{"formula": "Cr5Te6Se2", "sg": "C2/m", "xc": "PBEsol+DMFT", "largest local d moment surviving at long times in the paramagnet [μ_B]": 3.380, "maximum short-time (τ = 0) d-shell moment [μ_B]": 3.606}
{"formula": "CoZn5Ti6N2", "sg": "Imma", "case": "well-separated dopants", "xc": "r2SCAN+rVV10", "DOS near EF (about ±0.4 eV) [states/eV per atom]": 0.702, "energy change ΔE on forming the pair from isolated defects [eV]": -0.033}
{"formula": "Li14MnCuO9", "sg": "P3", "case": "neutral Li vacancy (site 4 of 6), 25-atom cell, from the pure elements", "xc": "DFT (PBEsol)", "remark": "doubtful: a reported test of magnetic order or of stability may not show what is said of it", "defect formation energy [eV]": 1.66}
{"formula": "ordered Hg0.6Zn0.4Se0.4Te0.6", "sg": "Cm", "case": "(010)-oriented surface, 6.5 Å thick", "xc": "HSEsol", "calculated band gap Eg [eV]": 1.74}
{"formula": "ZnRu6Ti5", "sg": "Immm", "case": "neutral zinc-on-titanium antisite defect (ZnTi) (site 1 of 3), 24-atom supercell, elemental reference states", "xc": "r2SCAN meta-GGA", "defect formation energy [eV]": 1.74}
{"formula": "AlSc4YN6", "sg": "P2/m", "xc": "DD-r2SCANH", "calculated maximum gap around the Fermi energy [eV]": 1.230, "calculated energy separation between the highest filled and lowest empty states [eV]": 1.230}
{"formula": "CuNi14Cr", "sg": "P4/mmm", "case": "neutral vacant nickel site (VNi) (site 1 of 5), 32-atom supercell, elemental reference states", "xc": "r2SCAN+rVV10", "defect formation energy [eV]": 1.78}
{"formula": "GdCo2B2", "sg": "I4/mmm", "case": "(101) surface, 9.9 Å film", "xc": "DFT (PBEsol)", "calculated band gap Eg [eV]": 0.00}
{"formula": "ordered Y2AgIn0.5Ga0.5", "sg": "R-3m", "case": "neutral gallium-on-yttrium antisite defect (GaY) (14-fold site), 32-atom supercell, elemental reference states", "xc": "HSE06 hybrid DFT", "remark": "doubtful: it includes the strain energy of another functional's geometry", "defect formation energy [eV]": 1.17}
{"formula": "Zr2PtSi2", "sg": "P4/mbm", "case": "(100) surface, 12.7 Å film", "xc": "v2-sregTM", "DOS near EF (about ±0.2 eV) [states/eV per atom]": 0.509}
{"formula": "Na2BSO4F3", "sg": "P-1", "case": "lead substituting for sodium (PbNa) (next to 3 F and 3 O), site fraction 1/8", "xc": "optPBE-vdW", "remark": "doubtful: it includes the strain energy of another functional's geometry", "substitution energy E_sub [eV]": 4.70}
{"formula": "RhMo", "sg": "P4/mmm", "xc": "HSE06 hybrid DFT", "DOS near EF (about ±0.2 eV) [states/eV per atom]": 0.393, "average electron speed at the Fermi level [10⁵ m/s]": 9.275}